First-principles data

Task: estimate the r2SCAN meta-GGA result for anatase (titanium dioxide).
Answer: hole effective mass (harmonic mean over directions) 1.470 m0
As measured, TiO2 (I41/amd) has a hole mass of 0.8 m_e (anatase).

Q: What does rev-vdW-DF2 give for Ag2PbPI [P3m1]?
A: The softest optical mode frequency at q = 0 (negative if unstable) is 34.61 cm⁻¹.

Q: What does DFT (PBEsol) give for trigonal AlGaNAs [P3m1] (+1.5% uniaxial strain along [0001])?
A: The calculated Eg is 0.00 eV.

Q: What does PBE0@PBE give for rock-salt sodium fluoride (+3% shear strain between [001] and [110])?
A: The calculated Eg is 8.92 eV.
When unstrained NaF (NaCl structure, Fm-3m) is measured, the band gap is 11.6 eV.